Calculated properties

Formula	Space group	Theory	Volume [A^3/atom]
TlLi2I2Cl	I-42m	hybrid DFT (HSE06)	32